Calculated properties

TiO₂:Ta,Li (α-PbO₂ type, 3 Ta_Ti + 1 Li_Ti per 16 f.u.), space group C2, fully optimized lattice, most stable atomic arrangement found; r2SCAN+rVV10 (remark: not checked against measurements; the α-PbO2-type cell's phonons weren't tested); shortest unit-cell edge 4.571 angstrom; middle value of the three lattice constants 4.930 angstrom; max(a, b, c) 5.541 angstrom; cell volume divided by the number of formula units 31.22 Å^3; max. displacement from ideal site 0.12 angstrom